Computed values

PBEsol predicts that Sr2HfFeO6 (Fm-3m) (+1.6% biaxial strain in the (001) plane) (remark: doubtful) has an elastic strain energy of 7.113 meV atom⁻¹ and a ⟨σ_∥⟩ (tension positive) of 5.977 GPa.
PBE0@PBE gives MgCdTe2 (P-4m2) (-2.4% uniaxial strain along [001]) a theoretical lowest direct bandgap of 2.899 eV.
MACE-MPA-0 (machine-learned potential) predicts that tetragonal Pb2SnNb3O9 (P4/mmm, no. 123) has a bulk modulus B_0 of 185 GPa.
PBE gives Cd4SSeTe2 (P3m1) a V/N of 32 Å3/atom.
PET-OMat-S (machine-learned potential) predicts that cubic Ir3MnN (Pm-3m, no. 221) (remark: not the ground state) has a polycrystalline longitudinal sound velocity of 4.540 km/s, an aggregate shear-wave velocity V_S of 2.186 km/s and a Debye characteristic temperature from elastic data of 306.2 K.
MACE-MPA-0 (machine-learned potential) predicts that FeCr2CSn (P4/mmm) has a single-crystal elastic constant C44 of 84.96 GPa.
AM05 gives tetragonal ordered W0.5Mo0.5O3 (P4cc, no. 103) (ε_[001] = -1.5%, uniaxial) an average electron effective mass of 0.22 mₑ.
PET-OMat-S (machine-learned potential) gives In2ScAlN4 (R3m) a V/N of 12 Å3/atom.
PBEsol predicts that a sheet of HfS2 has a mean in-plane stiffness (2D Young's modulus) of 80.90 N/m.
PBE+D3(BJ) predicts that NbWS3Se (P3m1) has a formation enthalpy of -1.0 eV/atom.
r2SCAN gives trigonal Cr2WAlN4 (P3m1, no. 156) (remark: doubtful: it includes the strain energy of another functional's geometry) a formation enthalpy of -0.6 eV/atom.
PBEsol predicts that tetragonal TaVO5 (I4mm, no. 107) (pressure: 4 GPa) has a volume change of -2.638 %.
MACE-MPA-0 (machine-learned potential) predicts that moncheite (PtTe2) ((10-10) in-plane biaxial strain of -1.5%) (remark: without LO-TO splitting) has an ω_max(Γ) of 161 cm^-1.
LDA (VWN) gives tetragonal SrSnTi2O6 (P4/mmm, no. 123) a theoretical lowest direct bandgap of 1.622 eV.
PBEsol predicts that an atomically thin sheet of TiSe2 (cell parameters taken from GeSe2) has a density of electronic states g(E) within roughly 0.2 eV on either side of the Fermi level of 0.241 states/eV per atom.
PBEsol gives tetragonal RuCuTi2 (P4/mmm, no. 123) a density of electronic states g(E) within roughly 0.2 eV on either side of the Fermi level of 0.954 states/eV per atom, an avg. Fermi velocity v_F of 2.691 10⁵ m/s, an arithmetic mean of the Voigt and Reuss shear moduli of 66.00 GPa, an isotropic Young's modulus in the Voigt–Reuss–Hill (VRH) scheme of 176.6 GPa, a single-crystal elastic constant C11 of 278.6 GPa and a single-crystal elastic constant C12 of 148.9 GPa.
r2SCAN gives matlockite-type BaFCl (pressure: 2 GPa) a volume change of -3.775 %.
PBE predicts that zinc-blende InSb (F-43m) (+1.2% uniaxial strain along [111]) has a length of lattice vector a of 6.651 Å, a crystal density of 5.341 g/cm^3, a mean distance to the closest neighbouring atom of 2.876 Å, a min. Sb–1NN distance of 2.876 Å, a maximum first-shell bond length around antimony of 2.891 Å and a mean transverse strain ε_trans of -0.254 %. Measurements on unstrained InSb (F-43m) find a = 6.46 Å. Measurements on unstrained InSb (zincblende, F-43m) find a density of 5780 kg/m³ (298 K).
r2SCAN predicts that trigonal AgCuSn2 (P3m1, no. 156) (cell parameters taken from AgCuAl2) has a density of electronic states g(E) within roughly 0.2 eV on either side of the Fermi level of 0.345 states/eV per atom and an avg. Fermi velocity v_F of 9.927 10⁵ m/s.
PBE predicts that hexagonal Cs3Cl2Br (P-6m2, no. 187) (remark: without LO-TO splitting) has an ω_max(Γ) of 136 cm^-1.
PBEsol predicts that triclinic CuFePt2F12 (P-1, no. 2) (-2.25% axial strain along [100] at fixed cross-section) has a mean distance to the closest neighbouring atom of 1.954 Å, a min. Cu–1NN distance of 2.004 Å and a maximum first-shell bond length around copper of 2.043 Å.
LDA gives orthorhombic BiSeCl (Pnma, no. 62) a V/N of 26 Å3/atom.
PBE gives WTaIrPt (Pmm2) a V/N of 16 Å3/atom.
r2SCAN+rVV10 gives trigonal ordered Ga0.625Al0.375Se (P3m1, no. 156) ((0001) in-plane biaxial strain of -2%) a theoretical lowest direct bandgap of 2.281 eV.